DFT-r2SCAN predicts that Eu<sub>3</sub>BiV<sub>4</sub>O<sub>16</sub> [#21] has an electron effective mass of 32.00 electron masses. r2SCAN+rVV10 gives C<sub>13</sub>H<sub>16</sub>O<sub>4</sub>S<sub>2</sub> [#4] an electron effective mass of 11.00 electron masses. DFT-r2SCAN gives Cu<sub>3</sub>PO<sub>4</sub> (copper(I) phosphate) [#164] an electron effective mass of 0.85 electron masses. r2SCAN+rVV10 predicts that C<sub>14</sub>H<sub>10</sub>Cu<sub>2</sub>N<sub>6</sub>O [#7] has an electron effective mass of 7.00 electron masses. r2SCAN+rVV10 predicts that SrCa2BiN [P4/mmm] has an electron effective mass of 0.19 electron masses. r2SCAN+rVV10 predicts that C<sub>12</sub>H<sub>13</sub>NOS [#4] has an electron effective mass of 11.00 electron masses. DFT-r2SCAN gives BaMn<sub>2</sub>FeH<sub>8</sub> [#147] an electron effective mass of 1.10 electron masses. r2SCAN+U gives Ca<sub>2</sub>MnO<sub>4</sub> (dicalcium manganate) [#55] an electron effective mass of 1.80 electron masses. DFT-r2SCAN predicts that Rb2Os3TaO12 [R-3m] has an electron effective mass of 9.80 electron masses. r2SCAN+U predicts that double perovskite Mn<sub>2</sub>FeSbO<sub>6</sub> has an electron effective mass of 2.80 electron masses. DFT-r2SCAN gives Sc<sub>2</sub>CrNpO<sub>8</sub> [#65] an electron effective mass of 17.00 electron masses. HSE06+SOC gives luzonite (Cu<sub>3</sub>AsS<sub>4</sub>) an electron effective mass of 0.48 electron masses. r2SCAN+rVV10 predicts that NdBr2F [R3m] has an electron effective mass of 0.95 electron masses. r2SCAN+rVV10 gives Fr<sub>2</sub>AgCl<sub>7</sub> [#139] an electron effective mass of 0.58 electron masses. DFT-r2SCAN predicts that TlFeS<sub>2</sub> [#12] has an electron effective mass of 3.60 electron masses. r2SCAN+U+rVV10 gives VMoO5 [P1] an electron effective mass of 4.20 electron masses. DFT-r2SCAN gives Cs<sub>3</sub>TlTe<sub>2</sub>O<sub>8</sub> [#164] an electron effective mass of 0.74 electron masses. r2SCAN+rVV10 predicts that C<sub>3</sub>H<sub>7</sub>NO<sub>2</sub>S (cysteine) [#19] has an electron effective mass of 2.40 electron masses. DFT-r2SCAN predicts that Cs2TlYbF6 [Fm-3m] has an electron effective mass of 41.00 electron masses. r2SCAN+rVV10 gives Cs<sub>2</sub>MgNp<sub>2</sub>Se<sub>6</sub> [#12] an electron effective mass of 32.00 electron masses. r2SCAN+rVV10 predicts that K<sub>2</sub>CaCdP<sub>2</sub> [#72] has an electron effective mass of 0.27 electron masses. DFT-r2SCAN predicts that Cs<sub>3</sub>NaRe<sub>6</sub>(CN)<sub>6</sub>Se<sub>8</sub> [#31] has an electron effective mass of 4.50 electron masses. DFT-r2SCAN gives KNa<sub>2</sub>CuF<sub>8</sub> [#2] an electron effective mass of 17.00 electron masses. r2SCAN+rVV10 gives C<sub>6</sub>H<sub>18</sub>AsCl<sub>2</sub>NSi<sub>2</sub> [#2] an electron effective mass of 3.70 electron masses.